Simulation summary

2H-MoS2 (space group P63/mmc), Re on Mo's site next to a vacancy of Mo, 2H polytype, at the measured lattice, charge -1, atom: Re with 6 S at 2.36 to 2.39 Å, part of the defect
functional: PBEsol ΔSCF on r2SCAN geometries
remark: such values missed their lab check, which had only other elements; the frozen core may make Re's shifts too large
Re 4f core-level binding energy shift relative to substitutional Re on the Mo site in charge state +1: -1.36 eV